First-principles data

Compound & Symmetry & System & Functional & Remark & Net spin moment of the cell [μB] & Largest spin moment on one atom [μB] \\
\hline
HfSn4S10 & P-3m1 & Sb substituting for S (site 3 of 5), 3.33% Sb & DFT (LDA) & doubtful: the moment doesn't fit the electron count, so bands are partly filled on this k-mesh & 0.709 & 0.202 \\
CoPtCu$_{6}$ & No. 123 & neutral Cu antisite on the Pt site (Cu$_\text{Pt}$), 32-atom supercell & DFT-r2SCAN & - & 7.236 & 1.860 \\
strontium nitride chloride & No. 166 & neutral Cl vacancy (V$_\text{Cl}$), biaxially strained by +1% in the (0001) plane, cell of 28 atoms & DFT-PBEsol & - & 1 & 0.017 \\
W$_{2}$SSe$_{3}$ & No. 156 & neutral S antisite on the W site (S$_\text{W}$) (next to 3 S and 3 Se), 24-atom supercell & DFT-PBE & doubtful & 0.498 & 0.082 \\
Mg2Zn4Se3Te3 & P3m1 & neutral Mg vacancy (next to 3 Se and 1 Te), 36-atom cell & PBE+D3 & doubtful: the moment doesn't fit the electron count, so bands are partly filled on this k-mesh & 0.730 & 0.141 \\
CsCuO$_{2}$ & No. 63 & Zn dopant on a Cu site (Zn$_\text{Cu}$), x_Zn = 25% & PBEsol+U & - & 1 & 0.225 \\
Bi2Sb2S3Te3 & - & Hf substituting for Sb (site 1 of 2) in a sheet, 1 in 4 & PW91 & doubtful & 0.305 & 0.039 \\
Na2TaNbO6 & R3 & neutral Nb vacancy, 40-atom cell & AM05 & - & 5 & 0.799 \\
Ga$_{4}$TeSe$_{3}$ & No. 156 & Hg dopant on a Ga site (Hg$_\text{Ga}$) (site 2 of 4), 1-in-16 replacement & DFT (LDA) & doubtful & 0.411 & 0.069 \\
MgAl$_{2}$S$_{2}$Se$_{2}$ & No. 166 & I dopant on a Se site (I$_\text{Se}$), (0001) biaxial strain ε$_{∥}$ = -2.4% (ordered-cell indexing), 12.5% I & r²SCAN+D3(BJ) & - & 1 & 0.053 \\
Rb$_{2}$MnS$_{2}$ & No. 72 & Cu dopant on a Mn site (Cu$_\text{Mn}$), 1-in-6 replacement & DFT-PBE & not the ground state & 24 & 4.041 \\
Na2CO3 & C2/m & B substituting for C, 12.5% B & revTPSS & - & 1 & 0.261 \\
Mn$_{3}$NiF$_{8}$ & No. 10 & neutral Ni antisite on the Mn site (Ni$_\text{Mn}$) (site 2 of 2), 24-atom supercell & DFT-r2SCAN & - & 9 & 4.605 \\
scandium(III) telluride & - & As dopant on a Te site (As$_\text{Te}$) (6-fold site) in a sheet, x_As = 8.33% & PW91 & doubtful: the moment doesn't fit the electron count, so bands are partly filled on this k-mesh & 0.546 & 0.054 \\
Sn$_{3}$S$_{2}$Se$_{4}$ & - & Fe dopant on a Sn site (Fe$_\text{Sn}$) (next to 3 S and 3 Se) in a sheet, 1-in-9 replacement & DFT-PBE & - & 2 & 1.854 \\
InGaSe$_{2}$ & No. 164 & Cd dopant on a Ga site (Cd$_\text{Ga}$), doped at 1 in 8, biaxially strained by -1.2% in the (0001) plane & DFT (LDA) & doubtful & 0.000 & 0.000 \\